Simulation summary

When YbRhIn5 (P4/mmm) is calculated with phonons alone in r2SCAN, at 300 K, the r2SCAN electron mean free path at 300 K is 13.9 nm.